Calculated properties

gaseous Ta(NtBu)Cl (name: (tert-butylimido)chlorotantalum) was studied in G0W0@ωB97X-D3(BJ)//ωB97X-D3(BJ) (remark: not checked against measurements; spin-contaminated), where its IE of occupied level 7, numbered from the top with degenerate levels merged equals 13.2 eV, its IE of occupied level 8, numbered from the top with degenerate levels merged equals 13.3 eV, its IE of occupied level 9, numbered from the top with degenerate levels merged equals 14.0 eV, its IE of occupied level 10, numbered from the top with degenerate levels merged equals 15.3 eV, its IE of occupied level 11, numbered from the top with degenerate levels merged equals 15.6 eV and its IE of occupied level 12, numbered from the top with degenerate levels merged equals 17.8 eV. Within G0W0@ωB97X-D3(BJ)//ωB97X-D3(BJ), gaseous RhF (name: rhodium monofluoride) (remark: not checked against measurements) is found to have an IE of occupied level 7, numbered from the top with degenerate levels merged of 12.1 eV, an IE of occupied level 8, numbered from the top with degenerate levels merged of 12.7 eV, an IE of occupied level 9, numbered from the top with degenerate levels merged of 13.1 eV, an IE of occupied level 10, numbered from the top with degenerate levels merged of 14.1 eV and an IE of occupied level 11, numbered from the top with degenerate levels merged of 33.2 eV. gaseous IrF3(OH) (name: trifluoro(hydroxo)iridium) was studied in G0W0@ωB97X-D3(BJ)//ωB97X-D3(BJ) (remark: not checked against measurements), where its IE of occupied level 7, numbered from the top with degenerate levels merged equals 13.7 eV, its IE of occupied level 8, numbered from the top with degenerate levels merged equals 14.2 eV, its IE of occupied level 9, numbered from the top with degenerate levels merged equals 14.4 eV, its IE of occupied level 10, numbered from the top with degenerate levels merged equals 14.9 eV, its IE of occupied level 11, numbered from the top with degenerate levels merged equals 15.1 eV and its IE of occupied level 12, numbered from the top with degenerate levels merged equals 15.3 eV. Within G0W0@ωB97X-D3(BJ)//ωB97X-D3(BJ), gaseous Co(OMe)2 (name: dimethoxocobalt) (remark: not checked against measurements) is found to have an IE of occupied level 7, numbered from the top with degenerate levels merged of 10.9 eV, an IE of occupied level 8, numbered from the top with degenerate levels merged of 10.9 eV, an IE of occupied level 9, numbered from the top with degenerate levels merged of 11.0 eV, an IE of occupied level 10, numbered from the top with degenerate levels merged of 12.8 eV, an IE of occupied level 11, numbered from the top with degenerate levels merged of 13.8 eV and an IE of occupied level 12, numbered from the top with degenerate levels merged of 13.9 eV. gaseous HfCl2I (name: dichloroiodohafnium) was studied in G0W0@ωB97X-D3(BJ)//ωB97X-D3(BJ) (remark: not checked against measurements), where its IE of occupied level 7, numbered from the top with degenerate levels merged equals 13.9 eV, its IE of occupied level 8, numbered from the top with degenerate levels merged equals 21.1 eV and its IE of occupied level 9, numbered from the top with degenerate levels merged equals 24.8 eV. gaseous Nb(NEt2)2 (name: bis(diethylamido)niobium) was studied in G0W0@ωB97X-D3(BJ)//ωB97X-D3(BJ) (remark: not checked against measurements), where its IE of occupied level 7, numbered from the top with degenerate levels merged equals 10.8 eV, its IE of occupied level 8, numbered from the top with degenerate levels merged equals 12.3 eV, its IE of occupied level 9, numbered from the top with degenerate levels merged equals 12.5 eV, its IE of occupied level 10, numbered from the top with degenerate levels merged equals 13.0 eV, its IE of occupied level 11, numbered from the top with degenerate levels merged equals 13.1 eV and its IE of occupied level 12, numbered from the top with degenerate levels merged equals 13.6 eV. Within G0W0@ωB97X-D3(BJ)//ωB97X-D3(BJ), gaseous TaF5(NMe3) (name: pentafluoro(trimethylamine)tantalum) (remark: not checked against measurements) is found to have an IE of occupied level 7, numbered from the top with degenerate levels merged of 14.6 eV, an IE of occupied level 8, numbered from the top with degenerate levels merged of 15.0 eV, an IE of occupied level 9, numbered from the top with degenerate levels merged of 15.0 eV, an IE of occupied level 10, numbered from the top with degenerate levels merged of 15.3 eV, an IE of occupied level 11, numbered from the top with degenerate levels merged of 15.5 eV and an IE of occupied level 12, numbered from the top with degenerate levels merged of 16.2 eV. Within G0W0@ωB97X-D3(BJ)//ωB97X-D3(BJ), gaseous Zr(SH)3 (name: tris(sulfanyl)zirconium) (remark: not checked against measurements) is found to have an IE of occupied level 7, numbered from the top with degenerate levels merged of 37.1 eV and an IE of occupied level 8, numbered from the top with degenerate levels merged of 37.6 eV. gaseous Pt(OH) (name: hydroxoplatinum) was studied in G0W0@ωB97X-D3(BJ)//ωB97X-D3(BJ) (remark: not checked against measurements), where its IE of occupied level 7, numbered from the top with degenerate levels merged equals 13.2 eV, its IE of occupied level 8, numbered from the top with degenerate levels merged equals 13.5 eV, its IE of occupied level 9, numbered from the top with degenerate levels merged equals 16.6 eV and its IE of occupied level 10, numbered from the top with degenerate levels merged equals 30.4 eV. gaseous TaF5(C2H4) (name: (ethylene)pentafluorotantalum) was studied in G0W0@ωB97X-D3(BJ)//ωB97X-D3(BJ) (remark: not checked against measurements), where its IE of occupied level 7, numbered from the top with degenerate levels merged equals 16.3 eV, its IE of occupied level 8, numbered from the top with degenerate levels merged equals 17.0 eV, its IE of occupied level 9, numbered from the top with degenerate levels merged equals 17.1 eV, its IE of occupied level 10, numbered from the top with degenerate levels merged equals 17.5 eV, its IE of occupied level 11, numbered from the top with degenerate levels merged equals 17.8 eV and its IE of occupied level 12, numbered from the top with degenerate levels merged equals 21.0 eV. Within G0W0@ωB97X-D3(BJ)//ωB97X-D3(BJ), gaseous W(NtBu) (name: (tert-butylimido)tungsten) (remark: not checked against measurements) is found to have an IE of occupied level 7, numbered from the top with degenerate levels merged of 13.3 eV, an IE of occupied level 8, numbered from the top with degenerate levels merged of 14.1 eV, an IE of occupied level 9, numbered from the top with degenerate levels merged of 15.4 eV, an IE of occupied level 10, numbered from the top with degenerate levels merged of 15.8 eV, an IE of occupied level 11, numbered from the top with degenerate levels merged of 18.0 eV and an IE of occupied level 12, numbered from the top with degenerate levels merged of 22.5 eV. gaseous PdCp(NH2) (name: amido(cyclopentadienyl)palladium) was studied in G0W0@ωB97X-D3(BJ)//ωB97X-D3(BJ) (remark: not checked against measurements), where its IE of occupied level 7, numbered from the top with degenerate levels merged equals 10.7 eV, its IE of occupied level 8, numbered from the top with degenerate levels merged equals 12.8 eV, its IE of occupied level 9, numbered from the top with degenerate levels merged equals 13.3 eV, its IE of occupied level 10, numbered from the top with degenerate levels merged equals 13.7 eV, its IE of occupied level 11, numbered from the top with degenerate levels merged equals 13.8 eV and its IE of occupied level 12, numbered from the top with degenerate levels merged equals 14.3 eV. gaseous RuMe3 (name: trimethylruthenium) was studied in G0W0@ωB97X-D3(BJ)//ωB97X-D3(BJ) (remark: not checked against measurements), where its IE of occupied level 7, numbered from the top with degenerate levels merged equals 10.7 eV, its IE of occupied level 8, numbered from the top with degenerate levels merged equals 13.4 eV, its IE of occupied level 9, numbered from the top with degenerate levels merged equals 13.6 eV, its IE of occupied level 10, numbered from the top with degenerate levels merged equals 14.0 eV, its IE of occupied level 11, numbered from the top with degenerate levels merged equals 14.0 eV and its IE of occupied level 12, numbered from the top with degenerate levels merged equals 21.5 eV. Within G0W0@ωB97X-D3(BJ)//ωB97X-D3(BJ), gaseous GeCpMe3 (name: (cyclopentadienyl)trimethylgermane) is found to have an IE of occupied level 7, numbered from the top with degenerate levels merged of 13.7 eV, an IE of occupied level 8, numbered from the top with degenerate levels merged of 13.9 eV, an IE of occupied level 9, numbered from the top with degenerate levels merged of 14.3 eV, an IE of occupied level 10, numbered from the top with degenerate levels merged of 16.0 eV, an IE of occupied level 11, numbered from the top with degenerate levels merged of 17.0 eV and an IE of occupied level 12, numbered from the top with degenerate levels merged of 17.5 eV. gaseous SiHFCl (name: chlorofluorosilyl radical) was studied in G0W0@ωB97X-D3(BJ)//ωB97X-D3(BJ) (remark: not checked against measurements), where its IE of occupied level 7, numbered from the top with degenerate levels merged equals 16.4 eV, its IE of occupied level 8, numbered from the top with degenerate levels merged equals 16.7 eV, its IE of occupied level 9, numbered from the top with degenerate levels merged equals 19.0 eV, its IE of occupied level 10, numbered from the top with degenerate levels merged equals 19.3 eV, its IE of occupied level 11, numbered from the top with degenerate levels merged equals 25.9 eV and its IE of occupied level 12, numbered from the top with degenerate levels merged equals 37.6 eV. gaseous AgCl(CO) (name: carbonylchlorosilver) was studied in G0W0@ωB97X-D3(BJ)//ωB97X-D3(BJ) (remark: not checked against measurements), where its IE of occupied level 7, numbered from the top with degenerate levels merged equals 18.5 eV, its IE of occupied level 8, numbered from the top with degenerate levels merged equals 21.3 eV, its IE of occupied level 9, numbered from the top with degenerate levels merged equals 23.0 eV and its IE of occupied level 10, numbered from the top with degenerate levels merged equals 37.6 eV. Within G0W0@ωB97X-D3(BJ)//ωB97X-D3(BJ), gaseous S2F2 (name: disulfur difluoride) is found to have an IE of occupied level 7, numbered from the top with degenerate levels merged of 18.4 eV. gaseous GeCpCl3 (name: trichloro(cyclopentadienyl)germane) was studied in G0W0@ωB97X-D3(BJ)//ωB97X-D3(BJ), where its IE of occupied level 7, numbered from the top with degenerate levels merged equals 13.6 eV, its IE of occupied level 8, numbered from the top with degenerate levels merged equals 14.1 eV, its IE of occupied level 9, numbered from the top with degenerate levels merged equals 14.2 eV, its IE of occupied level 10, numbered from the top with degenerate levels merged equals 14.4 eV, its IE of occupied level 11, numbered from the top with degenerate levels merged equals 15.0 eV and its IE of occupied level 12, numbered from the top with degenerate levels merged equals 17.7 eV. gaseous MnCl(CO)4 (name: tetracarbonylchloromanganese) was studied in G0W0@ωB97X-D3(BJ)//ωB97X-D3(BJ) (remark: not checked against measurements), where its IE of occupied level 7, numbered from the top with degenerate levels merged equals 15.1 eV, its IE of occupied level 8, numbered from the top with degenerate levels merged equals 15.2 eV, its IE of occupied level 9, numbered from the top with degenerate levels merged equals 15.4 eV, its IE of occupied level 10, numbered from the top with degenerate levels merged equals 16.4 eV, its IE of occupied level 11, numbered from the top with degenerate levels merged equals 16.9 eV and its IE of occupied level 12, numbered from the top with degenerate levels merged equals 17.4 eV. Within G0W0@ωB97X-D3(BJ)//ωB97X-D3(BJ), gaseous HfF4(NHMe2) (name: (dimethylamine)tetrafluorohafnium) (remark: not checked against measurements) is found to have an IE of occupied level 7, numbered from the top with degenerate levels merged of 15.1 eV, an IE of occupied level 8, numbered from the top with degenerate levels merged of 15.2 eV, an IE of occupied level 9, numbered from the top with degenerate levels merged of 15.6 eV, an IE of occupied level 10, numbered from the top with degenerate levels merged of 16.6 eV, an IE of occupied level 11, numbered from the top with degenerate levels merged of 17.2 eV and an IE of occupied level 12, numbered from the top with degenerate levels merged of 18.3 eV. gaseous LaCl3(AsH3) (name: (arsine)trichlorolanthanum) was studied in G0W0@ωB97X-D3(BJ)//ωB97X-D3(BJ) (remark: not checked against measurements), where its IE of occupied level 7, numbered from the top with degenerate levels merged equals 22.0 eV, its IE of occupied level 8, numbered from the top with degenerate levels merged equals 22.9 eV, its IE of occupied level 9, numbered from the top with degenerate levels merged equals 23.5 eV, its IE of occupied level 10, numbered from the top with degenerate levels merged equals 26.7 eV and its IE of occupied level 11, numbered from the top with degenerate levels merged equals 27.0 eV. gaseous La(OMe)3 (name: trimethoxolanthanum) was studied in G0W0@ωB97X-D3(BJ)//ωB97X-D3(BJ) (remark: not checked against measurements), where its IE of occupied level 7, numbered from the top with degenerate levels merged equals 20.7 eV, its IE of occupied level 8, numbered from the top with degenerate levels merged equals 21.1 eV, its IE of occupied level 9, numbered from the top with degenerate levels merged equals 24.9 eV, its IE of occupied level 10, numbered from the top with degenerate levels merged equals 25.4 eV and its IE of occupied level 11, numbered from the top with degenerate levels merged equals 29.5 eV.